Computed values

Within harmonic transition-state theory on RPBE//rev-vdW-DF2, RhCl(CO)₂* → Rh(CO)₂* + Cl* on Rh(211) already carrying 7.5 × 10¹⁴ O adatoms/cm² (A = 1.07 nm²) (remark: the layer rearranges into a higher form than its reference, and a lower one may exist; the barrier may be too high, as the path starts above the reactants' lowest state; may be too fast, as any rise to the separated fragments isn't counted) is found to have a 200 °C forward rate constant, log10(k/s⁻¹) of 11.7, a 300 °C forward rate constant, log10(k/s⁻¹) of 12.0 and a 400 °C forward rate constant, log10(k/s⁻¹) of 12.2.
Within harmonic transition-state theory on RPBE//rev-vdW-DF2, the splitting of surface-bound CH₃CH₂I into surface-bound CH₃CHI and H on the iridium (111) surface already carrying 1.9 ethylcyclopentadienyl ligands per square nanometer (A = 1.61 nm²) (remark: may be too fast, as any rise to the separated fragments isn't counted; a reactant or product has no intact minimum) is found to have a 200 °C forward rate constant, log10(k/s⁻¹) of -4.5, a 300 °C forward rate constant, log10(k/s⁻¹) of -1.6 and a 400 °C forward rate constant, log10(k/s⁻¹) of 0.5.
Within harmonic transition-state theory on r2SCAN+rVV10//rev-vdW-DF2, the reaction N2H4* → 2 NH2* on Ru(10-15) precovered with 8.9 O per nm² (1.35 nm² cell) (remark: the same calculation in rev-vdW-DF2 missed its lab check on clean surfaces' barriers; the layer rearranges into a higher form than its reference, and a lower one may exist; the search may have missed a lower arrangement of the layer) is found to have a 200 °C forward rate constant, log10(k/s⁻¹) of 0.9, a 300 °C forward rate constant, log10(k/s⁻¹) of 3.2, a 400 °C forward rate constant, log10(k/s⁻¹) of 4.8 and a log10 of the reverse reaction rate per site in s⁻¹ at unit coverages and 300 °C of -4.8.
Within harmonic transition-state theory on optB88-vdW//rev-vdW-DF2, the reaction MoCp(CO)2(NO)* → Mo(CO)2(NO)* + (Cp)* on Mo(110) precovered with 11.4 O per nm² (A = 1.75 nm²) (remark: the same calculation in rev-vdW-DF2 missed its lab check on clean surfaces' barriers; the layer rearranges into a higher form than its reference, and a lower one may exist; the layer has a lower arrangement that the search missed; may be too fast, as any rise to the separated fragments isn't counted) is found to have a 200 °C forward rate constant, log10(k/s⁻¹) of -21.0, a 300 °C forward rate constant, log10(k/s⁻¹) of -15.0 and a 400 °C forward rate constant, log10(k/s⁻¹) of -10.8.